rutile GeO₂, As_Ge–V_Ge pair, charge -2, spin 1/2, about C1 symmetry, nucleus: O with 2 Ge at 1.77 Å, 2.78 Å from the atom with the most spin by hybrid DFT (HSE06) => ¹⁷O principal hyperfine coupling constant (smallest in magnitude) -2.94 MHz, intermediate-magnitude principal value of the ¹⁷O hyperfine tensor -3.05 MHz, ¹⁷O HFC principal value A_ii (greatest in magnitude) -11.2 MHz, A_iso^core(¹⁷O) 1.96 MHz
baddeleyite-type HfO₂, Pd_Hf, charge -1, spin 1/2, about C1 symmetry, nucleus: O with 3 Hf at 2.14 to 2.29 Å and 1 Pd at 2.19 Å, 2.19 Å from the atom with the most spin by hybrid DFT (HSE06) => ¹⁷O principal hyperfine coupling constant (smallest in magnitude) -9.05 MHz, intermediate-magnitude principal value of the ¹⁷O hyperfine tensor -9.19 MHz, ¹⁷O HFC principal value A_ii (greatest in magnitude) -16.5 MHz, A_iso^core(¹⁷O) 1.36 MHz
alpha-Al2O3 (R-3c), Ni on Al's site, charge 0, spin 1/2, about C1 symmetry, nucleus: O with 3 Al at 1.85 to 1.96 Å and 1 Ni at 1.98 Å, 1.98 Å from the atom with the most spin by hybrid DFT (HSE06) => ¹⁷O principal hyperfine coupling constant (smallest in magnitude) -25.6 MHz, intermediate-magnitude principal value of the ¹⁷O hyperfine tensor -25.6 MHz, ¹⁷O HFC principal value A_ii (greatest in magnitude) -50.6 MHz, A_iso^core(¹⁷O) 5.68 MHz
rocksalt MgO, Os_Mg, charge +2, spin 1, about D4h symmetry, nucleus: O with 6 Mg at 2.05 to 2.13 Å, 4.68 Å from the atom with the most spin, mean of 16 alike by hybrid DFT (HSE06) => ¹⁷O principal hyperfine coupling constant (smallest in magnitude) -0.01 MHz, intermediate-magnitude principal value of the ¹⁷O hyperfine tensor -0.03 MHz, ¹⁷O HFC principal value A_ii (greatest in magnitude) -0.58 MHz, A_iso^core(¹⁷O) 0.07 MHz